Computed values

DFT-PBEsol gives HSbSr2 (P4/nmm, tetragonal) a hole effective mass (harmonic mean over directions) of 0.507 m₀, a polycrystalline shear modulus in the Voigt-Reuss-Hill approximation of 28.71 GPa, a Hill Young's modulus EH of 68.97 GPa, an elastic stiffness c11 of 72.74 GPa and an elastic stiffness c12 of 22.57 GPa.

DFT-PBEsol predicts that AsBr6MgRb (P312, trigonal) (remark: doubtful) has a hole effective mass (harmonic mean over directions) of 5.573 m₀.

hybrid DFT (HSE06) gives Al2As6BGaIn2 (Cm, monoclinic) a hole effective mass (harmonic mean over directions) of 0.185 m₀ and an enthalpy of mixing ΔH_mix from the Cm end members GaAl4BAs6 and GaIn4BAs6 of -4.301 meV atom⁻¹.

DFT (LDA) gives LaScAg2F8 (I4/mmm) (remark: doubtful) a hole effective mass (harmonic mean over directions) of 8.158 m₀.

AM05 predicts that Li2CaGeSe2S2 (Fmm2) has a hole effective mass (harmonic mean over directions) of 0.625 m₀.

r²SCAN+rVV10 predicts that Hg3Se7Zn4 (R3, rhombohedral) has a hole effective mass (harmonic mean over directions) of 0.152 m₀.

LDA+SOC predicts that ordered KBeP0.5As0.5 (P-6m2, hexagonal) has a hole effective mass (harmonic mean over directions) of 0.345 m₀.

DFT (r2SCAN) gives SnHg2Cd2S5 (Imm2) a hole effective mass (harmonic mean over directions) of 2.213 m₀.